DFT results

Al(C₂H₅)₃Br adsorbed on Al-terminated γ-TiAl(110) was studied in rev-vdW-DF2, where its shortest bond from adsorbate Br to surface Al equals 2.53 Å, its shortest bond from adsorbate C to surface Al equals 2.53 Å, its Al-Br bond length within the adsorbate equals 2.57 Å, its longest Al-C bond length within the adsorbate equals 2.03 Å and its longest C-C bond length within the adsorbate equals 1.54 Å.